We ran r2SCAN+rVV10 on Na2ZnGeSe4 (I-4) and found that its atomic volume is 26 Å3/atom. We ran GGA-PBEsol on Au2 Lu1 Y1 (Fm-3m, #225) and found that its E_form is -0.9 eV atom⁻¹. We ran HSE on I1 O4 Y1 (P2/c, #13) and found that its E_form is -1.5 eV atom⁻¹. When KCaP (P63/mmc) is calculated with r²SCAN, the magnetic moment per atom is 0.0 Bohr magnetons per atom.